Simulation summary

r2SCAN+U and HSE06 gives double perovskite MnCoSm2O6 an electronic dielectric constant of 5.66, an ionic contribution to the dielectric constant of 12.0, a refractive index of 2.38, a n_max − n_min of 0.041, a R (below Eg) of 0.166 and an electronic polarizability of 16.5 Å³ per formula unit. r2SCAN predicts that NaH2PO4·H2O (Pna2_1) has a static dielectric constant ε0 of 5.2.